DFT results

When tungsten disilicide (WSi2) (space group I4/mmm, no. 139) (Si excess of 0.2 at.%) is calculated with r2SCAN + transition-state theory with r2SCAN vibrations (remark: this method missed its lab check on diffusion in compounds; may not be converged with the cell's size; a lower path may exist), the activation energy for net-transport (non-tracer) diffusion of Si in the basal plane at 300 °C is 3.69 eV, the common logarithm of the basal-plane net-transport diffusivity (not the tracer value) of silicon in cm²/s at 100 °C is -49.6, the common logarithm of the basal-plane net-transport diffusivity (not the tracer value) of silicon in cm²/s at 300 °C is -32.2, the common logarithm of the basal-plane net-transport diffusivity (not the tracer value) of silicon in cm²/s at 400 °C is -27.3, the D0 of Si for net transport (not tracer), ⟂ c is 2 cm²/s and the activation volume for Si diffusion perpendicular to the c axis, net transport rather than tracer is 1.29 atomic volumes.